First-principles data

We ran RS-DDH on Cs2InSb [No. 11] (+1% uniaxial strain along [010]) and found that its computed minimum direct energy gap is 0.962 eV.
When N2SrZr [No. 166] is calculated with LDA (remark: without LO-TO splitting), the maximum zone-center phonon frequency (no LO-TO splitting) is 603 cm-1.